Mn4Sb2O9 (P-3c1, No. 165) (u: Mn 2.7) was studied in r²SCAN+U with 2.7 eV on Mn, where its O₂ evolution overvoltage equals 0.76 V, its ΔG(OH* → O*) equals 1.99 eV and its Gibbs free energy of OH adsorption equals 1.12 eV.
the nickel iron oxide Ni4FeO5 (I4/m, No. 87) was studied in r2SCAN, where its O₂ evolution overvoltage equals 0.70 V, its ΔG(OH* → O*) equals 1.20 eV and its Gibbs free energy of OH adsorption equals -0.11 eV.